Crystal, Symmetry, Theory, Surface energy γ [J/m^2]
TlHgCl3 (110), Pnma, r²SCAN+rVV10, 0.3